SOGGA run on Fr2MgH4 in I4/mmm finished: K_0 = 18 GPa
HSE06 run on Ba2Au3Ga in Pmm2 finished: lowest zone-centre optic mode frequency (negative when imaginary) = 48.74 cm^-1